Simulation summary

Crystal; Symmetry; System; Functional; Remark; Result
a-Al2O3 with 7.2 F atoms/nm²; -; etch step HCl(g) → Cl (on 1 Al) + H (on 1 O), with the surface's O-Al and O-Al parted (HCl splitting its H-Cl bond, starting over Al and O), simulation box with 1.11 nm² in-plane area; transition-state theory on HSE06-D3(BJ)//r²SCAN+rVV10; "not checked against measurements; a lower path may exist; a surface atom is also pulled from its site; one patch of a glass that a learned potential made; the surface is metastable, as it has a lower form"; "log10 of the reaction rate per free site in s⁻¹ from the gas phase at 1 Torr and 250 °C 4.8; log10 of the reaction rate per free site in s⁻¹ from the gas phase at 1 Torr and 600 °C 4.0; log10 k (k in s⁻¹, reaction from the adsorbed state, 25 °C) 6.1; log10 k (k in s⁻¹, reaction from the adsorbed state, 250 °C) 9.1; log10 k (k in s⁻¹, reaction from the adsorbed state, 600 °C) 10.7"
C substituting for O close to the interface between amorphous Al2O3 and bixbyite In2O3(001); -; in bixbyite In2O3, 6.2 Å from interface 1; r2SCAN; "one site in one model; one charge is only metastable; the defect moves or rebonds away from this site; includes a wider rearrangement of the stack; an unsure charge correction; its depth differs with its charge; the same calculation in HSE06 missed its lab check"; ε(+6/+5) relative to the valence band maximum of bixbyite In2O3 2.03 eV
amorphous InGaZnO4 with 6.9 OH per nm²; -; "band of the rock of CH3 bonded to Si (the lower in wavenumber of 2 such; one mode per cell) at the reacting site after the step O-H* + O-SiMe2(NMe2)* → (O)2SiMe2* + HNMe2 (earlier: SiMe2(NMe2)2 binds at O-H and loses NMe2 as HNMe2), 1.2 nm² cell"; rev-vdW-DF2; "such values missed their lab check in r2SCAN+rVV10; one small patch, and a learned potential made the glass; the product may have lower forms"; harmonic frequency ω 733 1/cm
alpha-cristobalite SiO2 (101) surface carrying 4.9 × 10¹⁴ single silanols/cm²; -; band of the symmetric C-H stretch of CH3 bonded to Si (3 modes per cell) at the reacting site before the step O-SiMe3* + AlCl3 → O-AlCl2* + SiMe3Cl (earlier: SiMe3(NMe2) binds at O-H and loses NMe2 as HNMe2), computational cell 1.6 nm² in area; r²SCAN+rVV10; not checked against measurements; IR band intensity per simulation cell (electric field along the surface normal) 2.1 km/mol
an extra Ir atom in amorphous TiO2; -; charge +1, mean over cells; r2SCAN; a learned potential made the glass; "q_Bader(Ir) at the starting point of migration 0.73 e; total spin moment at the initial state (IS) of the hop 0.0 μ_B; d_NN(Ir) in the initial state of migration 1.97 Å; E_strain of the glass (initial state of migration) 1.33 eV"
rutile SnO2; -; Zn_Sn center, charge +1, spin 3/2, about Cs symmetry, nucleus: Zn with 3 O at 1.94 to 1.95 Å, part of the defect, 2.36 Å from the atom with the most spin; r²SCAN on HSE06 geometries; a lower, rearranged state exists; "zinc-67 nuclear quadrupole coupling constant (NQCC) 23.0 MHz; spin-up minus spin-down electron count in the atom's Voronoi cell 0.015 electrons"
Ga dangling bond with two Sb and one O back-bond near the Al2O3/Ga-terminated GaSb(001) interface; -; 0.2 Å into the GaSb from interface 1, the upper cation-terminated (001) face of GaSb against Al2O3, total charge +1, reaction: Ga-H + H on an anion → bare Ga + H2; r2SCAN; "one path at one site in one model; not checked against measurements"; "transition-state energy relative to an isolated neutral dangling bond, gas-phase H2 and a hole at the valence-band maximum of GaSb 0.34 eV; energy of the reaction end point, taking the isolated charge-neutral dangling bond plus H2(g) plus a hole at the GaSb VBM as zero 0.20 eV"
MgCl2(10-14); -; reaction Mg(acnac)2* → Mg vacancy + Mg(acnac)2(g) (acnac = 4-iminopent-2-en-2-olate) at a top Mg atom (originally bonded to 5 Cl), 1.56 nm² cell; RPBE//r²SCAN+rVV10; not checked against measurements; etch product desorption energy 0.17 eV
S adsorbed on Nb(110); -; S at its most stable site, 1.6 atoms/nm²; rev-vdW-DF2; -; "maximum relaxation distance of any host atom 0.11 Å; energy penalty for host lattice deformation 0.12 eV"
adsorbate-free Cu(110); -; reaction N2H4 → NHNH2* + H* (dissociative adsorption), slab model with a 1.08 nm² lateral cell; transition-state theory on r²SCAN+rVV10; this method missed its lab check on barriers; "log10 of the surface reaction rate constant in s⁻¹, starting from the adsorbed state, at 100 °C 1.2; log10 of the surface reaction rate constant in s⁻¹, starting from the adsorbed state, at 200 °C 3.7; log10 of the surface reaction rate constant in s⁻¹, starting from the adsorbed state, at 300 °C 5.4; log10 of the surface reaction rate constant in s⁻¹, starting from the adsorbed state, at 400 °C 6.5"
thermal ALD of NiSi on Ni/Si-terminated NiSi(010) (axes b < a < c) from Ni(iPr-amd)2, then SiH3Cl; -; doses: 10 Pa for 2 s then 100 Pa for 10 s, with 5 s purges, iPr-amd: N,N'-diisopropylacetamidinate; a mean-field microkinetic model on rev-vdW-DF2 (worse than guessing on published processes); "this model missed its lab check; growth from the precursor alone may be false; the precursor already loosens a ligand as it lands; the model has no sink for the precursor's carbon, so any that stays limits growth; saturation is unsure, as dense layers rebuild the surface; no growth of NiSi, with solid Si3N4 favoured; that may be false, as this functional puts deposition too far uphill"; "net per-cycle Ni growth at 400 °C 0.00 atoms/nm²; net per-cycle Si growth at 400 °C 0.00 atoms/nm²"
amorphous Ga-Zn-O with Ga:Zn = 5:1; -; "O atom (neighbours Ga at 1.83 Å (which has 4 O), Ga at 1.92 Å (4 O), Ga at 1.96 Å (5 O), Zn at 2.39 Å (5 O); 3.71 Å from the defect) at an O vacancy (charge +2; the missing O was bonded to 3 Ga; nearest metals Ga at 1.9 Å, Ga at 2.6 Å, Ga at 2.8 Å, Ga at 3.0 Å and Ga at 3.0 Å)"; r2SCAN; "not checked against measurements; a learned potential made the glass; includes a lasting rearrangement of the glass; without the cell's charged background, about 0.2 eV higher per unit of positive charge; with the core hole its sign may differ"; "initial-state ΔBE(O 1s) vs. the O mean in the defect-free film 0.39 eV; O 1s BE shift (initial state only, same atom, defective minus pristine) 0.97 eV"
AlCl3* → AlCl2* + Cl* over Al-terminated Al3Ti(110) in the presence of 3.6 CH3CH(CH3)O per nm²; -; slab area 1.4 × 10⁻¹⁴ cm² per cell; rev-vdW-DF2; "this method missed its lab check on clean surfaces' barriers; the layer rearranges into a higher form than its reference, and a lower one may exist; an adsorbed state may be short-lived; no saddle was found on the path"; ΔE_max of the proposed path vs. adsorbed reactant 0.14 eV
cubic Sc2O3; -; Vac_O center, spin-polarized, total moment 0 μB at charge state +2 and 1 μB at charge state +1; HSE06; such barriers missed their lab check, and real ones can be far lower; "ΔE_b for e⁻ capture (Marcus), initial charge state +2 0.28 eV; classical hole trapping barrier from configuration-coordinate potential energy curves, defect charge +1 before capture 1.34 eV; activation barrier for capture of a hole at charge +1, Marcus model 1.17 eV"
NiAl; No. 221; Mn_Al–O_Ni pair with O off-center, CsCl structure, supercell of 108 lattice sites, interatomic distance 3.24 Å, site-to-site distance 2.48 Å, 1 shared host neighbour(s), O bonded to 4 Al and 1 Ni; PBEsol on rescaled r²SCAN geometries; "not checked against measurements; may include binding to the vacancy beside O"; E_b (positive if bound) -0.034 eV
Ge on Ga's site with added H near the interface of amorphous HfO2 on amorphous InGaZnO4; -; 2.9 Å into the amorphous InGaZnO4 from interface 1; HSE06; "one site in one model; one charge is only metastable; the glass itself may hold the carrier; includes a wider rearrangement of the stack; this method missed its lab check"; "thermodynamic transition level ε(+2/+1) relative to the valence band maximum of amorphous InGaZnO4 3.26 eV; thermodynamic transition level ε(+2/0) relative to the valence band maximum of amorphous InGaZnO4 2.86 eV"
ZnSe; -; P_Se center, spin-polarized, total moment 0 μB at charge state +1 and 1 μB at charge state 0; HSE06; -; "offset ΔQ of the potential energy curve minima for charge states +1 and 0 13.04 amu^½ Å; largest single-atom relaxation between charge states +1 and 0 0.83 Å"
Ir on Ti's site in amorphous Ti42C17N41; -; mean over sites; r2SCAN; "not checked against measurements; a learned potential made the glass; only 2 sites gave a value; sites were chosen for an easy hop of the host's atom"; "defect-pair binding energy with a neighbouring V_Ti (positive: attractive, negative: repulsive) -0.75 eV; excess activation energy of vacancy-mediated hopping over Ti's own (hop barrier difference less vacancy binding) 0.13 eV"
the aqueous cleavage of the Si-O bond of SiH2(SiH3)-OH (a cluster model of silicon) by acid hydrolysis with H3O⁺; -; 3 further explicit waters, etchant at 1 mol/L, associative path; ωB97M-V/SMD//B3LYP-D4; "this method missed its lab check; probably too high, as the hydronium must stay beside the bond"; "complexation free energy at 25 °C (reactant complex minus separated reactants) 29.5 kJ mol⁻¹; ΔG(INT) vs. separated reactants (adduct, 25 °C) 48.7 kJ mol⁻¹; relative Gibbs energy of the post-reaction complex (25 °C, separated reactants as zero) 32.4 kJ mol⁻¹"
the aqueous cleavage of the Si-O bond of Si(NH2)(OH)2-OSiH3 (a cluster model of silicon oxynitride) by H2F3⁻; -; 3 further explicit waters, etchant at 1 mol/L, associative path; PBE0-D3(BJ)/SMD//B3LYP-D4; "this method missed its lab check; the change with temperature is unreliable; probably overstates the barrier, as another protonated group would leave first"; log10 of the pseudo-first-order Eyring rate constant per bond in s⁻¹ at 80 °C and 1 mol/L etchant 6.0
amorphous-phase Ga2O3; -; "O atom (bonded to 3 Ga; 3.86 Å from the defect) at interstitial H (charge +1; as a hydroxyl; nearest metals Ga at 2.3 Å, Ga at 2.6 Å, Ga at 2.7 Å, Ga at 2.7 Å and Ga at 2.9 Å)"; r2SCAN; "not checked against measurements; a learned potential made the glass; without the cell's charged background, about 0.2 eV higher per unit of positive charge; with the core hole its sign may differ"; "initial-state ΔBE(O 1s) vs. the O mean in the defect-free film 0.16 eV; O 1s BE shift (initial state only, same atom, defective minus pristine) 0.26 eV"
AuAl2; No. 225; vacancy-mediated In diffusion, Al-site substitutional–vacancy pair, vacancy also on the Al site; PBEsol on r²SCAN geometries; the same calculation in r2SCAN missed its lab check; Q at fixed vacancy concentration 0.78 eV
reaction Ir(MeCp)(cod)* → Ir(cyclo[C(CH2)CHCHCHCH])(cod)* + H* on Ir(111) precovered with 7.4 O per nm²; -; 1.61 nm² cell, cod: 1,5-cyclooctadiene; rev-vdW-DF2; "this method missed its lab check on clean surfaces' barriers; any barrier to entering the layer is left out"; TS energy vs. gas-phase reactant -0.24 eV
magnesium- and tin-codoped wurtzite GaN, with 16.7% and 16.7% of cation sites occupied, respectively; -; σ = 0, single SQS configuration, Ga32Mg8Sn8N48; r2SCAN; the same calculation in HSE06 missed its lab check; calculated band gap E_g (counting any defect levels) 1.13 eV